First-principles data

Q: What does r2SCAN meta-GGA give for tetragonal ZnGa$_{2}$Se$_{4}$ (space group P$\bar{4}$2m)?
A: The ΔE$_{f}$ is -0.8 eV/atom.